Pt4NaSb2 [#166] / DFT (PBE) / cell volume per atom: 20.4 Å³ per atom
ZrHfAl4C5 [#160], (0001)-plane biaxial strain: -3% / PET-MAD-S 1.6 (machine-learned potential) / cell volume per atom: 11.3 Å³ per atom
AgPd [#187] / EAM (force field) / cell volume per atom: 15.8 Å³ per atom
MnCo3Na3O8 [#166] / PBE+U / cell volume per atom: 10.4 Å³ per atom